DFT results

## CdCN$_2$ (cadmium cyanamide) (space group R$\bar{3}$m, rhombohedral), (10$\bar{1}$0) slab, 6.1-Å-thick slab
HISS results
calculated bandgap energy: 2.1 eV

## Ir$_3$Co$_3$Ti$_2$ (space group R$\bar{3}$m, rhombohedral)
MACE-MPA-0 (machine-learned potential) results
enthalpy of formation: -0.5 eV per atom

## BaRh4Sn6 (space group I-42m)
PBEsol results
remark: without LO-TO splitting
ω$_{max}$(Γ): 240 1/cm

## chalcopyrite cadmium tin arsenide (space group I$\bar{4}$2d, tetragonal), $\mathrm{Ag_{Sn}}$ defect, 1/8 substitution
r²SCAN+SOC results
remark: doubtful: it includes the strain energy of another functional's geometry
energy of substitution: 2.2 eV